r2SCAN predicts that cubic barium zirconium oxide has a minimum zirconium–oxygen bond distance d_min of 2.10 angstrom and a minimum barium–oxygen bond distance d_min of 2.97 angstrom.

r2SCAN+U predicts that a (100) slab of Ba2VO4 (barium vanadium oxide) (space group I4/mmm, tetragonal) (terminated by Ba2VO4 over Ba2VO4, from the bulk band edges) has a conduction band minimum below the vacuum level of 1.88 eV.

r2SCAN with HSE06 band edges gives a nitrogen substitutional on oxygen (N_O) in alpha-La2W2O9 (2i site at (0.49, 0.15, 0.72)) (remark: further charges may be stable) an unpaired electron count at charge +3 of 0.00, an unpaired electron count at charge +2 of 1, an unpaired electron count at charge +1 of 0.00 and an unpaired electron count at charge -1 of 0.00.

r2SCAN+rVV10 with HSE06 band edges predicts that a dysprosium substitutional on cadmium (Dy_Cd) in CsErCdTe3 (cesium erbium cadmium telluride) (space group Cmcm, orthorhombic) (at the defect's most favorable μ limit) (remark: further charges may be stable) has an energy of defect formation with the Fermi level at the gap centre of 1.25 eV.